First-principles data

MgTaNi2 (P4/mmm), Ti substituting for Ta, 1 in 8 | HSE06 (remark: doubtful: it includes the strain energy of another functional's geometry) | substitutional energy: -0.6 eV